Relaxed structures from a DFT study of an O vacancy holding one H in amorphous Ga-Sn-Zn oxide (Ga:Sn:Zn = 1:2:4)

They can include metastable forms and reference structures, such as a clean host or a free molecule. Learned potentials proposed many of the starting structures, and made any amorphous part.

A periodic cell (Ga10HO94Sn20Zn40, net moment 1 μB), relaxed in r2SCAN:
165
Lattice="12.7507 0 0 0 12.7507 0 0 0 12.7507" pbc="T T T"
Sn 9.19 6.62 0.224
O 4.175 11.898 0.227
O 7.232 6.48 0.265
Zn 0.767 8.722 0.387
O 0.154 2.053 0.52
O 3.983 7.17 0.463
Ga 3.786 0.868 0.71
Ga 5.6 10.777 0.719
Zn 8.62 0.734 0.829
O 10.949 7.514 0.785
Zn 10.947 11.065 0.821
O 2.564 4.099 0.905
O 10.094 2.111 0.984
O 2.176 9.879 1.01
Zn 0.759 0.264 1.074
O 10.09 4.933 1.057
Sn 4.179 5.291 1.098
Zn 6.585 3.186 1.238
Sn 12.051 5.796 1.297
O 7.227 9.323 1.3
O 5.104 1.834 1.462
O 0.832 7.087 1.642
Zn 3.496 8.577 1.638
O 6.716 12.044 1.59
O 2.437 0.506 1.94
O 12.382 11.76 1.916
Zn 6.886 7.496 2.05
Zn 11.716 2.526 2.056
O 5.76 4.633 2.141
O 7.625 1.805 2.224
O 10.031 9.892 2.22
O 4.712 10.004 2.169
Sn 8.26 10.823 2.215
O 8.809 6.998 2.384
O 12.628 4.246 2.515
Zn 3.209 11.315 2.508
O 9.312 12.546 2.495
Zn 1.897 4.34 2.879
Zn 9.23 5.114 2.889
O 3.444 5.574 2.934
Sn 6.011 0.791 3.005
Sn 10.414 8.148 3.035
O 12.355 8.934 3.21
O 11.141 6.221 3.329
Ga 0.048 10.81 3.401
Sn 1.148 7.661 3.61
O 3.026 8.275 3.594
O 4.414 12.57 3.578
Sn 9.091 1.522 3.704
O 11.113 1.836 3.716
Zn 2.974 1.123 3.793
O 8.732 3.599 3.813
Zn 4.794 4.035 3.844
O 6.022 7.636 3.797
Zn 5.703 9.641 3.824
O 1.865 10.834 3.873
O 7.486 10.392 3.972
O 2.886 3.169 4.134
Zn 4.266 6.837 4.09
O 5.644 2.358 4.325
O 1.117 5.827 4.34
O 7.382 0.528 4.693
Sn 12.102 5.013 4.709
O 9.979 8.521 4.961
O 12.074 11.322 4.989
O 4.582 10.11 5.347
O 1.907 0.997 5.389
O 0.199 3.311 5.41
O 4.99 5.438 5.376
Ga 11.3 2.21 5.544
O 1.193 8.465 5.5
Zn 7.788 11.49 5.494
Zn 8.612 4.246 5.639
Zn 6.566 6.873 5.607
Sn 2.598 9.907 5.553
O 9.556 1.448 5.759
O 10.609 4.038 5.766
O 8.388 6.246 5.78
Zn 10.923 10.093 5.796
Ga 6.475 1.895 5.904
Sn 2.095 2.865 6.003
Zn 0.66 12.393 5.95
O 11.796 6.255 6.333
O 7.161 3.478 6.649
Sn 9.909 7.289 6.621
O 11.955 0.815 6.745
O 4.138 2.719 6.75
O 9.5 11.109 6.787
O 1.954 11.27 6.843
Ga 4.446 4.594 6.92
O 7.038 10.347 6.859
Zn 0.343 7.642 6.992
Ga 5.307 9.72 7.03
O 5.636 7.832 7.094
Zn 10.021 0.171 7.183
O 2.515 4.706 7.158
O 11.369 8.702 7.163
O 5.932 0.753 7.277
O 3.301 9.107 7.41
Zn 11.302 4.691 7.678
O 1.264 2.531 7.916
Ga 8.438 10.141 8.025
H 5.397 4.946 8.149
Sn 3.871 7.318 8.083
O 9.813 5.865 8.161
Ga 12.457 1.615 8.322
O 8.901 8.345 8.268
O 11.088 2.856 8.36
Zn 7.34 4.389 8.394
Sn 4.556 1.667 8.472
Zn 3.003 11.284 8.455
O 5.009 10.825 8.554
O 1.309 7.526 8.656
Zn 11.568 9.259 8.93
Zn 6.374 12.215 8.876
O 3.029 0.47 9.004
Sn 1.874 4.095 9.072
O 9.831 0.457 9.154
O 12.627 4.983 9.252
O 8.052 2.94 9.406
O 0.4 10.275 9.386
Ga 9.709 2.273 9.46
O 3.745 3.247 9.458
O 7.889 11.129 9.504
O 0.145 0.445 9.666
O 7.325 5.862 9.718
Sn 9.098 6.844 9.752
Zn 1.896 9.092 9.764
O 4.226 7.938 9.944
O 5.746 1.046 9.953
O 11.4 7.604 10.144
O 10.593 10.522 10.114
Sn 0.485 6.632 10.336
Zn 4.847 9.83 10.285
O 2.28 5.552 10.39
O 3.002 10.535 10.36
Sn 1.908 1.012 10.569
O 1.189 2.893 10.633
Zn 11.369 4.503 10.799
Sn 12.43 11.422 10.805
Sn 9.268 11.963 10.786
Zn 7.112 2.032 10.879
O 10.485 2.851 11.065
O 9.724 5.588 11.244
Zn 3.997 3.359 11.377
Zn 3.421 6.921 11.383
O 1.495 7.941 11.45
O 8.962 8.123 11.427
Zn 6.71 5.286 11.508
Zn 10.78 8.904 11.578
O 8.302 0.711 11.683
O 5.948 10.06 11.795
O 11.069 12.493 11.842
O 3.269 1.686 11.896
O 4.817 4.92 11.927
O 1.262 12.319 11.868
O 12.647 5.256 12.147
Zn 7.706 9.441 12.119
O 7.366 3.485 12.234
Zn 2.698 10.88 12.217
Zn 11.322 1.574 12.257
O 12.181 9.967 12.329
Zn 1.167 3.576 12.496
Zn 9.273 3.466 12.596
O 9.068 10.872 12.572

A periodic cell (Ga10HO94Sn20Zn40, net moment 1 μB), relaxed in HSE06:
165
Lattice="12.7507 0 0 0 12.7507 0 0 0 12.7507" pbc="T T T"
Sn 9.209 6.627 0.215
O 4.188 11.9 0.232
O 7.262 6.487 0.266
Zn 0.765 8.719 0.36
O 0.145 2.036 0.528
O 3.971 7.143 0.46
Ga 3.784 0.862 0.714
Ga 5.612 10.787 0.727
Zn 8.615 0.719 0.843
O 10.944 7.507 0.813
Zn 10.954 11.033 0.824
O 2.562 4.093 0.899
O 10.082 2.102 0.98
O 10.094 4.941 1.043
O 2.174 9.871 0.988
Zn 0.76 0.25 1.078
Sn 4.166 5.276 1.092
Zn 6.573 3.17 1.23
Sn 12.049 5.8 1.301
O 7.249 9.345 1.319
O 5.108 1.811 1.468
O 0.812 7.093 1.646
Zn 3.492 8.575 1.615
O 6.731 12.038 1.614
O 2.441 0.491 1.944
O 12.388 11.733 1.922
Zn 11.7 2.533 2.053
O 5.741 4.62 2.121
Zn 6.915 7.508 2.054
O 7.622 1.798 2.239
O 10.017 9.882 2.238
O 4.715 9.999 2.159
Sn 8.258 10.821 2.269
O 8.823 6.998 2.385
O 12.619 4.253 2.503
Zn 3.218 11.307 2.52
O 9.296 12.54 2.526
Zn 1.89 4.335 2.878
Zn 9.247 5.107 2.875
O 3.448 5.549 2.929
Sn 6.013 0.795 3.014
Sn 10.416 8.135 3.034
O 12.35 8.919 3.233
O 11.133 6.207 3.333
Ga 0.056 10.794 3.41
Sn 1.151 7.663 3.6
O 3.021 8.25 3.555
O 4.425 12.573 3.579
Sn 9.082 1.528 3.713
O 11.095 1.84 3.712
Zn 2.977 1.119 3.804
O 8.736 3.596 3.81
Zn 4.784 4.035 3.837
O 6.022 7.631 3.794
Zn 5.686 9.63 3.825
O 1.873 10.807 3.884
O 7.467 10.393 4.001
O 2.869 3.166 4.146
Zn 4.264 6.827 4.071
O 5.63 2.355 4.327
O 1.093 5.84 4.327
O 7.373 0.544 4.698
Sn 12.097 5.019 4.712
O 9.982 8.501 4.956
O 12.091 11.301 4.998
O 1.9 1.006 5.397
O 0.196 3.321 5.402
O 4.983 5.442 5.379
O 4.564 10.092 5.356
Ga 11.294 2.214 5.535
O 1.229 8.449 5.492
Zn 7.774 11.507 5.51
Zn 8.609 4.253 5.63
Zn 6.567 6.872 5.602
Sn 2.593 9.906 5.575
O 9.558 1.443 5.75
O 10.615 4.038 5.758
O 8.392 6.252 5.807
Zn 10.906 10.09 5.79
Ga 6.46 1.906 5.905
Sn 2.08 2.868 6.003
Zn 0.663 12.391 5.959
O 11.784 6.254 6.325
Sn 9.912 7.293 6.627
O 11.957 0.829 6.743
O 7.159 3.479 6.65
O 4.113 2.722 6.758
O 9.493 11.114 6.785
Ga 4.421 4.591 6.908
O 7.028 10.377 6.885
O 1.965 11.267 6.853
Zn 0.342 7.636 6.969
Ga 5.307 9.733 7.035
O 5.653 7.848 7.101
Zn 10.032 0.174 7.183
O 2.502 4.704 7.156
O 11.363 8.698 7.155
O 5.908 0.772 7.276
O 3.307 9.091 7.418
Zn 11.299 4.697 7.681
O 1.258 2.546 7.913
Ga 8.44 10.148 8.028
Sn 3.925 7.329 8.09
H 5.342 4.986 8.15
O 9.828 5.893 8.171
Ga 12.459 1.623 8.319
O 8.901 8.352 8.27
O 11.092 2.86 8.362
Zn 7.352 4.378 8.401
Sn 4.543 1.673 8.471
Zn 3.012 11.295 8.475
O 5.009 10.824 8.562
O 1.271 7.54 8.654
Zn 11.608 9.253 8.921
Zn 6.368 12.22 8.876
O 3.028 0.485 9.022
Sn 1.873 4.098 9.066
O 9.84 0.466 9.156
O 12.63 4.983 9.26
O 8.068 2.931 9.407
O 3.739 3.252 9.445
O 0.414 10.301 9.386
Ga 9.724 2.277 9.466
O 7.906 11.151 9.498
O 0.155 0.461 9.665
O 7.333 5.858 9.719
Sn 9.086 6.852 9.75
Zn 1.888 9.088 9.759
O 5.741 1.065 9.936
O 4.265 7.911 9.948
O 11.411 7.613 10.145
O 10.61 10.54 10.081
Sn 0.482 6.638 10.313
Zn 4.856 9.817 10.295
O 2.269 5.558 10.363
O 3.012 10.511 10.363
Sn 1.905 1.023 10.574
O 1.216 2.901 10.634
Zn 11.364 4.525 10.812
Sn 12.434 11.433 10.796
Sn 9.288 11.967 10.774
Zn 7.131 2.013 10.874
O 10.492 2.864 11.067
O 9.726 5.613 11.236
Zn 3.979 3.354 11.364
Zn 3.414 6.908 11.375
O 1.492 7.925 11.434
O 8.958 8.118 11.417
Zn 6.71 5.287 11.524
Zn 10.749 8.955 11.525
O 8.311 0.689 11.687
O 5.955 10.059 11.811
O 1.264 12.322 11.85
O 11.08 12.498 11.817
O 3.266 1.674 11.899
O 4.815 4.9 11.936
Zn 7.719 9.456 12.136
O 7.367 3.476 12.235
O 12.642 5.258 12.163
Zn 2.708 10.895 12.213
Zn 11.311 1.573 12.259
O 12.177 9.972 12.302
Zn 1.143 3.575 12.51
O 9.114 10.852 12.525
Zn 9.272 3.461 12.594

A periodic cell (Ga10HO94Sn20Zn40, charge -1), relaxed in r2SCAN:
165
Lattice="12.7507 0 0 0 12.7507 0 0 0 12.7507" pbc="T T T"
Sn 9.186 6.627 0.222
O 4.15 11.905 0.244
O 7.228 6.466 0.28
Zn 0.763 8.722 0.382
O 0.154 2.056 0.517
O 3.966 7.174 0.457
Ga 3.764 0.88 0.716
Ga 5.583 10.794 0.723
Zn 8.619 0.738 0.813
O 10.943 7.517 0.804
Zn 10.954 11.077 0.834
O 2.559 4.107 0.908
O 10.094 2.112 0.972
O 2.17 9.879 1.025
Zn 0.758 0.27 1.075
O 10.084 4.937 1.056
Sn 4.176 5.301 1.104
Zn 6.577 3.203 1.239
Sn 12.044 5.798 1.308
O 7.232 9.319 1.305
O 5.106 1.834 1.444
O 0.835 7.08 1.645
Zn 3.495 8.576 1.646
O 6.715 12.042 1.594
O 12.4 11.755 1.929
O 2.428 0.519 1.959
Zn 11.718 2.529 2.042
Zn 6.885 7.49 2.048
O 7.626 1.81 2.206
O 5.748 4.634 2.158
O 10.035 9.896 2.221
O 4.713 10.003 2.174
Sn 8.26 10.817 2.216
O 8.81 7.005 2.389
O 12.626 4.242 2.516
Zn 3.209 11.317 2.529
O 9.315 12.541 2.468
Zn 1.903 4.332 2.886
Zn 9.229 5.128 2.889
O 3.442 5.585 2.942
Sn 6.012 0.802 2.992
Sn 10.424 8.15 3.028
O 12.368 8.931 3.2
O 11.147 6.218 3.33
Ga 0.079 10.799 3.409
Sn 1.156 7.649 3.61
O 3.039 8.265 3.616
O 4.421 12.576 3.568
Sn 9.103 1.521 3.681
O 11.127 1.814 3.688
Zn 2.986 1.13 3.813
O 8.763 3.592 3.79
O 6.029 7.64 3.794
Zn 5.71 9.644 3.828
Zn 4.783 4.047 3.89
O 1.889 10.812 3.903
O 7.5 10.391 3.984
O 2.878 3.162 4.139
Zn 4.281 6.824 4.12
O 5.632 2.358 4.315
O 1.12 5.814 4.336
O 7.391 0.541 4.661
Sn 12.11 4.987 4.701
O 9.995 8.53 4.952
O 12.097 11.319 4.99
O 4.602 10.141 5.345
O 1.943 0.977 5.426
O 0.208 3.267 5.366
O 5 5.449 5.413
Ga 11.324 2.172 5.521
O 1.174 8.453 5.494
Zn 7.816 11.525 5.48
Zn 8.653 4.246 5.622
Zn 6.615 6.918 5.606
Sn 2.629 9.846 5.582
O 9.591 1.392 5.721
O 8.43 6.245 5.732
O 10.632 4.003 5.758
Zn 10.957 10.084 5.802
Ga 6.49 1.907 5.883
Sn 2.092 2.858 6.026
Zn 0.699 12.362 5.966
O 11.791 6.235 6.316
O 7.297 3.392 6.625
Sn 9.918 7.297 6.616
O 11.971 0.786 6.742
O 4.103 2.795 6.763
O 9.529 11.091 6.78
O 7.016 10.56 6.93
O 1.959 11.205 6.87
Ga 4.336 4.739 7.011
Zn 0.349 7.598 6.978
Ga 5.33 9.766 7.033
O 2.378 4.676 7.139
O 5.847 7.948 7.107
Zn 10.041 0.152 7.176
O 5.887 0.782 7.242
O 11.372 8.692 7.164
O 3.378 8.998 7.375
Zn 11.283 4.683 7.674
O 1.234 2.504 7.939
Ga 8.444 10.16 8.025
Sn 4.117 7.23 8.063
H 5.522 4.545 8.159
O 9.825 5.889 8.156
Ga 12.434 1.594 8.326
O 11.071 2.843 8.344
O 8.888 8.361 8.251
Zn 7.231 4.327 8.394
Sn 4.541 1.724 8.453
Zn 3.003 11.319 8.475
O 4.979 10.85 8.561
O 1.163 7.558 8.689
Zn 6.375 12.227 8.788
Zn 11.634 9.219 8.938
O 3.029 0.497 9.003
O 9.83 0.46 9.143
Sn 1.806 4.106 9.075
O 12.577 4.989 9.267
O 8.053 2.964 9.437
O 0.43 10.261 9.408
Ga 9.695 2.277 9.45
O 3.667 3.253 9.476
O 7.886 11.143 9.511
O 0.137 0.429 9.669
O 7.314 5.88 9.717
Sn 9.083 6.851 9.745
Zn 1.978 9.056 9.682
O 5.745 1.076 9.911
O 4.206 7.99 9.94
O 10.604 10.525 10.096
O 11.343 7.607 10.176
Zn 4.839 9.851 10.29
O 2.223 5.545 10.418
Sn 0.445 6.652 10.355
O 2.986 10.549 10.367
Sn 1.897 1.029 10.562
O 1.134 2.891 10.643
Zn 11.345 4.508 10.808
Sn 12.441 11.411 10.807
Sn 9.273 11.963 10.777
Zn 7.096 2.03 10.879
O 10.478 2.846 11.059
O 9.7 5.586 11.247
Zn 3.967 3.383 11.377
Zn 3.392 6.949 11.36
O 8.934 8.126 11.435
Zn 6.711 5.29 11.497
O 1.488 7.95 11.455
Zn 10.732 8.954 11.567
O 8.298 0.708 11.673
O 5.939 10.087 11.806
O 11.072 12.49 11.842
O 3.248 1.702 11.903
O 4.821 4.919 11.938
O 1.26 12.333 11.875
Zn 7.689 9.453 12.119
Zn 11.328 1.575 12.244
O 7.36 3.485 12.237
O 12.622 5.257 12.162
Zn 2.681 10.874 12.22
O 12.166 9.968 12.338
Zn 1.161 3.592 12.493
Zn 9.267 3.469 12.589
O 9.077 10.861 12.557

A periodic cell (Ga10HO94Sn20Zn40, charge -1), relaxed in HSE06:
165
Lattice="12.7507 0 0 0 12.7507 0 0 0 12.7507" pbc="T T T"
Sn 9.207 6.635 0.212
O 4.168 11.906 0.249
O 7.261 6.473 0.282
Zn 0.761 8.723 0.354
O 0.143 2.039 0.526
O 3.958 7.146 0.453
Ga 3.764 0.873 0.72
Ga 5.598 10.8 0.731
Zn 8.616 0.724 0.828
O 10.941 7.511 0.831
Zn 10.962 11.042 0.833
O 2.558 4.102 0.901
O 10.083 2.104 0.967
O 10.091 4.945 1.041
O 2.17 9.871 1.002
Zn 0.759 0.254 1.079
Sn 4.165 5.286 1.099
Zn 6.566 3.185 1.233
Sn 12.044 5.804 1.312
O 7.257 9.342 1.323
O 5.111 1.809 1.45
O 0.816 7.089 1.648
Zn 3.491 8.573 1.623
O 6.731 12.033 1.618
O 12.405 11.729 1.934
O 2.433 0.503 1.96
Zn 11.701 2.537 2.039
O 5.73 4.62 2.14
Zn 6.916 7.503 2.055
O 7.624 1.801 2.223
O 10.02 9.887 2.237
O 4.718 9.996 2.163
Sn 8.257 10.815 2.276
O 8.825 7.005 2.39
O 12.618 4.251 2.504
Zn 3.219 11.308 2.539
O 9.299 12.535 2.5
Zn 1.896 4.328 2.885
Zn 9.249 5.12 2.872
O 3.446 5.558 2.939
Sn 6.014 0.804 3.001
Sn 10.427 8.138 3.029
O 12.362 8.917 3.225
O 11.14 6.205 3.334
Ga 0.085 10.786 3.419
Sn 1.161 7.655 3.6
O 3.035 8.239 3.573
O 4.429 12.579 3.569
Sn 9.093 1.527 3.692
O 11.108 1.82 3.686
Zn 2.987 1.127 3.822
O 8.765 3.591 3.785
O 6.029 7.634 3.793
Zn 5.689 9.63 3.831
Zn 4.774 4.044 3.885
O 1.895 10.786 3.911
O 7.479 10.388 4.014
O 2.862 3.159 4.149
Zn 4.279 6.813 4.103
O 5.62 2.352 4.316
O 1.097 5.829 4.323
O 7.383 0.553 4.667
Sn 12.105 4.997 4.704
O 9.997 8.512 4.948
O 12.112 11.3 5.001
O 1.928 0.99 5.428
O 0.203 3.283 5.363
O 4.992 5.448 5.419
O 4.584 10.124 5.355
Ga 11.317 2.182 5.513
O 1.214 8.44 5.486
Zn 7.794 11.537 5.499
Zn 8.65 4.255 5.613
Zn 6.611 6.918 5.609
Sn 2.622 9.855 5.607
O 9.59 1.394 5.713
O 10.636 4.009 5.749
O 8.43 6.253 5.765
Zn 10.935 10.085 5.798
Ga 6.477 1.915 5.885
Sn 2.08 2.864 6.025
Zn 0.697 12.367 5.974
O 11.779 6.237 6.308
O 7.295 3.391 6.619
Sn 9.92 7.303 6.624
O 11.968 0.804 6.741
O 4.075 2.796 6.771
O 9.515 11.1 6.775
O 7.008 10.565 6.948
O 1.971 11.216 6.877
Ga 4.319 4.74 7.009
Zn 0.345 7.597 6.954
Ga 5.325 9.769 7.042
O 2.37 4.674 7.144
O 5.841 7.956 7.112
Zn 10.048 0.158 7.175
O 5.867 0.801 7.242
O 11.366 8.692 7.157
O 3.376 8.995 7.385
Zn 11.281 4.692 7.676
O 1.228 2.518 7.936
Ga 8.444 10.166 8.027
Sn 4.126 7.236 8.057
H 5.496 4.532 8.168
O 9.844 5.92 8.169
Ga 12.435 1.604 8.324
O 11.076 2.851 8.347
O 8.887 8.367 8.255
Zn 7.226 4.314 8.397
Sn 4.526 1.73 8.45
Zn 3.011 11.329 8.495
O 4.982 10.847 8.569
O 1.133 7.577 8.682
Zn 6.366 12.234 8.794
Zn 11.682 9.209 8.93
O 3.027 0.511 9.02
O 9.839 0.475 9.144
Sn 1.805 4.106 9.072
O 12.583 4.991 9.274
O 8.063 2.956 9.435
O 0.451 10.288 9.409
Ga 9.708 2.287 9.453
O 3.659 3.255 9.467
O 7.905 11.166 9.503
O 0.146 0.447 9.668
O 7.322 5.874 9.721
Sn 9.069 6.857 9.743
Zn 1.976 9.053 9.692
O 5.738 1.097 9.895
O 4.223 7.969 9.933
O 10.626 10.549 10.054
O 11.362 7.617 10.182
Sn 0.446 6.657 10.335
Zn 4.847 9.831 10.296
O 2.214 5.553 10.39
O 3.002 10.533 10.372
Sn 1.895 1.038 10.567
O 1.158 2.897 10.647
Zn 11.343 4.531 10.82
Sn 12.446 11.423 10.795
Sn 9.296 11.969 10.761
Zn 7.118 2.01 10.873
O 10.485 2.86 11.059
O 9.704 5.61 11.239
Zn 3.951 3.377 11.367
Zn 3.393 6.935 11.35
O 1.488 7.935 11.439
O 8.931 8.118 11.422
Zn 6.714 5.289 11.514
Zn 10.701 9.009 11.512
O 8.306 0.682 11.679
O 5.945 10.079 11.821
O 11.085 12.496 11.817
O 3.246 1.689 11.907
O 4.822 4.898 11.95
O 1.262 12.336 11.857
Zn 7.704 9.468 12.133
Zn 11.318 1.575 12.244
O 7.362 3.474 12.239
O 12.621 5.26 12.177
Zn 2.694 10.893 12.218
O 12.165 9.973 12.309
Zn 1.136 3.588 12.51
O 9.132 10.831 12.496
Zn 9.267 3.467 12.586

A periodic cell (Ga10O95Sn20Zn40), relaxed in r2SCAN:
165
Lattice="12.7507 0 0 0 12.7507 0 0 0 12.7507" pbc="T T T"
O 4.154 11.898 0.249
O 7.236 6.483 0.293
Sn 9.198 6.623 0.252
Zn 0.768 8.703 0.4
O 0.147 2.028 0.509
O 3.965 7.179 0.479
Ga 3.762 0.87 0.731
Zn 8.625 0.747 0.835
O 10.96 7.506 0.84
Ga 5.595 10.809 0.757
O 2.55 4.093 0.923
Zn 10.975 11.069 0.865
O 10.086 2.127 0.959
O 2.162 9.872 1.046
Zn 0.759 0.256 1.093
O 10.072 4.927 1.088
Sn 4.156 5.298 1.098
Zn 6.569 3.189 1.208
Sn 12.04 5.774 1.322
O 7.24 9.338 1.352
O 5.094 1.837 1.46
O 6.721 12.048 1.634
O 0.848 7.047 1.653
Zn 3.493 8.587 1.653
O 2.432 0.502 1.982
Zn 11.697 2.504 2.042
Zn 6.893 7.489 2.028
O 12.422 11.735 1.965
O 5.747 4.637 2.119
O 7.621 1.829 2.215
O 4.711 10.003 2.195
Sn 8.284 10.833 2.249
O 10.051 9.897 2.256
O 8.812 6.997 2.415
O 12.616 4.21 2.512
O 9.313 12.564 2.508
Zn 3.21 11.316 2.56
Zn 1.887 4.303 2.9
Zn 9.219 5.115 2.934
Sn 6.013 0.814 3.004
O 3.441 5.556 2.952
Sn 10.431 8.139 3.049
O 12.383 8.906 3.22
O 11.155 6.201 3.351
Ga 0.116 10.771 3.439
Sn 1.141 7.592 3.619
O 3.024 8.26 3.65
O 4.438 12.567 3.594
Sn 9.076 1.541 3.718
O 11.096 1.829 3.708
Zn 2.993 1.095 3.848
Zn 4.777 4.043 3.807
O 6.041 7.647 3.777
Zn 5.763 9.661 3.803
O 8.712 3.597 3.859
O 1.923 10.777 3.95
O 7.53 10.418 4.03
Zn 4.286 6.836 4.086
O 2.857 3.129 4.168
O 5.604 2.379 4.316
O 1.11 5.754 4.339
O 7.374 0.587 4.69
Sn 12.086 4.953 4.72
O 10.002 8.516 4.976
O 12.151 11.282 5.033
O 5.013 5.484 5.347
O 4.648 10.104 5.346
O 0.191 3.226 5.372
O 1.98 0.902 5.493
Ga 11.318 2.133 5.548
Zn 6.719 6.877 5.474
O 1.181 8.379 5.509
Sn 2.699 9.682 5.542
Zn 7.861 11.58 5.504
Zn 8.618 4.192 5.713
O 8.49 6.2 5.729
O 9.579 1.384 5.771
O 10.617 3.971 5.789
Zn 10.983 10.06 5.819
Ga 6.412 1.937 5.91
Sn 2.052 2.803 6.032
Zn 0.785 12.24 6.027
O 11.801 6.202 6.338
Sn 9.941 7.286 6.64
O 7.086 3.51 6.677
O 12.005 0.75 6.767
O 4.116 2.717 6.762
Ga 4.31 4.583 6.779
O 9.565 11.081 6.794
O 2.055 10.989 6.902
Zn 0.363 7.557 7.003
Ga 5.421 9.77 6.988
O 7.04 10.701 7.009
O 2.428 4.687 7.113
O 6.226 8.009 7.091
Zn 10.07 0.138 7.216
O 5.867 0.743 7.232
O 11.402 8.673 7.181
O 3.622 8.562 7.266
Zn 11.281 4.674 7.694
O 1.236 2.52 7.946
Ga 8.494 10.169 8.054
O 5.161 5.329 8.212
O 9.827 5.886 8.185
Ga 12.426 1.602 8.341
O 11.053 2.835 8.349
Sn 4.791 7.264 8.254
O 8.941 8.377 8.279
Zn 7.169 4.492 8.445
Sn 4.544 1.638 8.485
Zn 3.014 11.261 8.529
O 4.964 10.732 8.558
O 1.103 7.594 8.736
Zn 6.405 12.148 8.735
O 3.008 0.434 9.026
Zn 11.656 9.225 8.95
Sn 1.86 4.11 9.065
O 9.779 0.476 9.163
O 12.602 4.973 9.275
Ga 9.637 2.303 9.431
O 7.993 3.02 9.396
O 0.435 10.322 9.406
O 3.691 3.181 9.474
O 7.898 11.099 9.559
O 0.119 0.472 9.713
Zn 1.896 9.043 9.724
O 7.328 6.004 9.76
Sn 9.153 6.886 9.786
O 5.775 0.981 9.906
O 4.535 7.869 10.083
O 10.61 10.535 10.117
O 11.338 7.608 10.199
Zn 4.896 9.846 10.35
O 2.274 5.577 10.359
Sn 0.445 6.624 10.38
O 3.023 10.418 10.395
Sn 1.895 1.041 10.584
O 1.178 2.919 10.65
Zn 11.348 4.488 10.807
Sn 12.431 11.431 10.829
Sn 9.265 11.97 10.809
Zn 7.095 2.019 10.851
O 10.439 2.85 11.043
O 9.712 5.582 11.276
Zn 3.986 3.374 11.375
Zn 3.417 6.902 11.373
Zn 6.697 5.332 11.513
O 1.512 7.917 11.475
O 8.964 8.137 11.488
Zn 10.745 8.972 11.593
O 8.288 0.719 11.694
O 5.978 10.108 11.849
O 3.267 1.695 11.912
O 4.791 4.946 11.921
O 1.285 12.315 11.874
O 11.071 12.495 11.873
Zn 11.308 1.591 12.227
O 7.334 3.499 12.205
O 12.629 5.25 12.16
Zn 7.718 9.46 12.167
Zn 2.687 10.86 12.237
O 12.19 9.968 12.351
Zn 1.154 3.571 12.516
Zn 9.243 3.483 12.582
O 9.089 10.882 12.607
